Crystal	Symmetry	Case	Method	Remark	Result
Cs3BAs2	C2/c	-	HSE06	-	formation enthalpy -0.43 eV atom⁻¹
Pb$_{6}$Se$_{5}$	C2/m	In substitutional on Pb (site 2 of 2), site fraction 1/18	PBEsol	-	substitution energy E$_{sub}$ 0.17 eV
Hf$_{2}$Zr$_{3}$C$_{5}$	C2/m	N substitutional on C (next to 4 Hf and 2 Zr), site fraction 1/15	HSE06	-	substitution energy E$_{sub}$ -2.24 eV
PbO$_{2}$	Pnma	Zr substitutional on Pb, site fraction 1/8	MS0	doubtful: the average over energy may be far from the value at the Fermi level itself, and can even change the other way	electronic DOS in a window of about ±0.4 eV centered on the Fermi energy 0.334 states/eV per atom
Fe5Co6Ge	Immm	neutral Co vacancy (next to 7 Fe and 1 Ge), 24-atom cell	PBEsol	-	electronic DOS in a window of about ±0.4 eV centered on the Fermi energy 0.785 states/eV per atom; spin polarization near the Fermi level -50.92 %; total magnetic moment per cell 44.29 Bohr magnetons; largest single-site spin moment (m$_{max}$) 2.866 Bohr magnetons
Mg2Pt6B	Fm-3m	-	HSE06	-	electronic DOS in a window of about ±0.4 eV centered on the Fermi energy 0.342 states/eV per atom
FePO4	P-1	neutral O vacancy (site 3 of 4), 36-atom cell, from the pure elements	r2SCAN	-	defect formation energy 4.45 eV
LiC12	P6/mmm	sheet, 2 layers	r2SCAN+D3(BJ)	-	mean nearest-neighbour distance 1.495 Å; vertical distance between the top and bottom atoms 10.67 Å; average interlayer distance d 6.967 Å
Sc$_{3}$Zr(110) slab	P4/mmm	film 4.5 angstroms in thickness	PBEsol	-	E$_{vac}$ − E$_{F}$ 3.20 eV
TeO3	R-3c	Ca substituting for Te, 1 in 8	r2SCAN	-	a-axis lattice constant 4.956 Å; c lattice constant 13.45 Å; mean distance between the dopant and its 6 nearest neighbours 2.236 Å; relative change in volume per atom 3.312 %
Ta$_{3}$NbB$_{4}$	Pm-3m	-	HSE06	-	V/N 12.0 Å³/atom
YPdAuIn(110) slab	F-43m	film 7.2 angstroms in thickness	vdW-DF3-opt2	-	electronic DOS in a window of about ±0.2 eV centered on the Fermi energy 0.484 states/eV per atom
YRhGe(110) slab	Pnma	film 7.2 angstroms in thickness	HSE06	-	electronic DOS in a window of about ±0.2 eV centered on the Fermi energy 0.392 states/eV per atom
InAl4P4As	Imm2	(010) surface, 7.9 Å film	r2SCAN	-	electron affinity 4.17 eV
V3Al	Pm-3n	-	r2SCAN+rVV10	-	electronic DOS in a window of about ±0.4 eV centered on the Fermi energy 1.425 states/eV per atom
Ta$_{5}$Nb$_{6}$Pd	Immm	neutral Nb-site vacancy (next to 1 Pd and 7 Ta), 24-atom simulation cell, with respect to the elemental phases	SevenNet-l3i5 (machine-learned potential)	-	defect formation energy 2.25 eV